DFT results

| crystal | symmetry | theory | result |
|---|---|---|---|
| W2Si | I4/mcm | hybrid DFT (HSE06) | volume 14.3 Å³ per atom |
| Zn2PdNi | P4/mmm | DFT-PBEsol | lowest optical phonon at the zone centre (negative if imaginary) 118.8 cm⁻¹ |
| SrPd2Al3 | P6/mmm | SevenNet-l3i5 (machine-learned potential) | volume 19.4 Å³ per atom |
| Ba2ScVO6 | Fm-3m | DFT (r2SCAN) | formation energy -3.27 eV per atom |